DFT results

formula  system  functional  remark  optical relative permittivity parallel to a  ε∞ along b  ε∞ along c
SrTiO3 perovskite  (001) film at +3% biaxial strain, space group Ima2, pseudocubic axes a ≤ b  GGA-PBEsol  the same calculation in PBEsol on the r2SCAN+rVV10 structure missed its lab check  5.43  5.43  5.90
anatase cell of 12 TiO2 units in which yttrium replaces 2 of the titanium atoms and 1 oxygen atom is missing  most stable of the configurations tested, unstressed, P1 space group, axes in the ideal anatase setting with a ≤ b  DFT-LDA  the same calculation in PBEsol on the r2SCAN+rVV10 structure missed its lab check  5.94  5.45  5.42
anatase TiO2 with 2 La for Ti and 2 Cl for O in 8 formula units  lowest arrangement found, stress-free, space group P-1, the ideal anatase cell's axes a ≤ b  GGA-PBEsol  the same calculation in PBEsol on the r2SCAN+rVV10 structure missed its lab check; the anatase cell is probably only metastable; the anatase cell is partly reconstructed  4.96  5.02  5.08
MgO in the rock-salt structure with Be occupying 6 of the 16 Mg sites in the cell  most stable configuration found, fully relaxed, P1 symmetry, pseudocubic a ≤ b ≤ c  GGA-PBEsol  the same calculation in PBEsol on the r2SCAN+rVV10 structure missed its lab check; the rock-salt cell is probably only metastable; the rock-salt cell is far from its ideal form  3.07  3.05  3.12
Ca-substituted perovskite BaZrO3 (2 Ca on Ba sites per 8 formula units)  one SQS realization, cell and positions fully optimized at 0 GPa, Pmm2, axes apc ≤ bpc ≤ cpc  DFT-LDA  the same calculation in PBEsol on the r2SCAN+rVV10 structure missed its lab check  4.87  4.86  4.93
coherent, periodic (001) multilayer of perovskite-phase SrTiO3 and BaTiO3  2 and 2 cation planes in turn, stress-free, space group Cm, pseudocubic axes a ≤ b  GGA-PBEsol  the same calculation in PBEsol on the r2SCAN+rVV10 structure missed its lab check; its symmetry isn't settled  6.09  6.09  6.03
(110)-oriented rock-salt MgO/CaO superlattice  1/1 cation monolayers per period, no external stress, P4/mmm phase, a ≤ b in pseudocubic notation  GGA-PBEsol  the same calculation in PBEsol on the r2SCAN+rVV10 structure missed its lab check  3.72  3.72  3.68
anatase TiO2 with 1 Al for Ti and 1 Cl for O in 16 formula units  lowest arrangement found, stress-free, space group P1, the ideal anatase cell's axes a ≤ b  PBEsol on r2SCAN+rVV10 geometries  this method missed its lab check  6.66  6.52  6.10
perovskite SrTiO3 with 1 Y and 1 Nb both substituting for Ti per 4 formula units  most stable configuration found, fully relaxed, P1 symmetry, pseudocubic a ≤ b ≤ c  GGA-PBEsol  the same calculation in PBEsol on the r2SCAN+rVV10 structure missed its lab check  5.03  5.04  5.04
perovskite LaScO3  (001) film at -1% biaxial strain, space group P21/m, pseudocubic axes a ≤ b  PBEsol on r2SCAN+rVV10 geometries  this method missed its lab check  5.14  5.00  5.14
coherent, periodic (110) multilayer of perovskite-phase SrTiO3 and BaTiO3  1 and 3 cation planes in turn, stress-free, space group Pm, pseudocubic axes a ≤ b  DFT-LDA  the same calculation in PBEsol on the r2SCAN+rVV10 structure missed its lab check  6.30  6.30  6.38
Ruddlesden-Popper Ba3Sn2O7  stress-free, space group I4/mmm, the ideal Ruddlesden-Popper cell's axes a ≤ b  GGA-PBEsol  the same calculation in PBEsol on the r2SCAN+rVV10 structure missed its lab check  4.56  4.56  4.63
rutile TiO2 with 3 Ga substituting for Ti and 1 Ga interstitial per 12 formula units  lowest-energy configuration in the search, zero-stress geometry, symmetry P1, a ≤ b along the parent rutile axes  DFT-LDA  the same calculation in PBEsol on the r2SCAN+rVV10 structure missed its lab check; the rutile cell can't hold a distortion that may lower it  6.05  6.05  7.00
perovskite SrTiO3 with 1 Ce for Ti in 4 formula units  stress-free, space group P1, pseudocubic axes a ≤ b ≤ c  DFT-LDA  the same calculation in PBEsol on the r2SCAN+rVV10 structure missed its lab check  5.70  5.68  5.37
Y-substituted rutile TiO2 (8-f.u. supercell, 2 Y_Ti, 1 oxygen vacancy)  (001) film, -2% biaxial misfit strain, most stable of the configurations tested, C2 phase, ideal rutile frame with a ≤ b  DFT-LDA  the same calculation in PBEsol on the r2SCAN+rVV10 structure missed its lab check; its symmetry isn't settled  5.49  5.49  6.02
perovskite CaHfO3  (001) film at -2% biaxial strain, space group P21/m, pseudocubic axes a ≤ b  GGA-PBEsol  the same calculation in PBEsol on the r2SCAN+rVV10 structure missed its lab check  4.47  4.38  4.50
CaTiO3 (perovskite, 8 f.u. cell, 6 Y in place of Ca, 6 Al in place of Ti)  one stress-free SQS supercell, Pm symmetry, apc ≤ bpc ≤ cpc  PBEsol on r2SCAN+rVV10 geometries  this method missed its lab check  4.60  4.63  4.54
coherent, periodic (001) multilayer of perovskite-phase SrTiO3 and CaTiO3  1 and 1 cation planes in turn, stress-free, space group Pmc21, pseudocubic axes a ≤ b  GGA-PBEsol  the same calculation in PBEsol on the r2SCAN+rVV10 structure missed its lab check  6.09  6.09  6.20
anatase TiO2 with 1 Sn for Ti in 8 formula units  (101) film at +2% biaxial strain, space group Cm, the ideal anatase cell's axes  DFT-LDA  the same calculation in PBEsol on the r2SCAN+rVV10 structure missed its lab check  6.53  6.26  5.96
perovskite BaSnO3  (111) film at -2% biaxial strain, space group R-3m, pseudocubic axes a ≤ b ≤ c  PBEsol on r2SCAN+rVV10 geometries  this method missed its lab check  4.80  4.80  4.77
anatase cell of 16 TiO2 units in which magnesium replaces 1 of the titanium atoms and 1 oxygen atom is missing  most stable configuration found, fully relaxed, Pm symmetry, ideal anatase axes, a ≤ b  PBEsol on r2SCAN+rVV10 geometries  this method missed its lab check  6.41  6.12  5.87
In-substituted rutile TiO2 (8-f.u. supercell, 2 In_Ti, 1 oxygen vacancy)  most stable arrangement identified, unstressed, Imm2 (No. 44), ideal rutile frame with a ≤ b  DFT-LDA  the same calculation in PBEsol on the r2SCAN+rVV10 structure missed its lab check  5.72  5.72  6.35
rutile cell of 8 TiO2 formula units with substitution of 1 Nd for Ti and 1 F for O  lowest-energy configuration in the search, zero-stress geometry, symmetry P1, a ≤ b along the parent rutile axes  GGA-PBEsol  the same calculation in PBEsol on the r2SCAN+rVV10 structure missed its lab check; the rutile cell is partly reconstructed  5.48  5.43  6.25
Ga/Ta co-substituted rutile TiO2 (3 Ga and 3 Ta per 8 f.u., each replacing one Ti)  one fully relaxed SQS cell, Imm2, axes of the ideal rutile cell, a ≤ b  DFT-LDA  the same calculation in PBEsol on the r2SCAN+rVV10 structure missed its lab check  5.49  5.49  5.95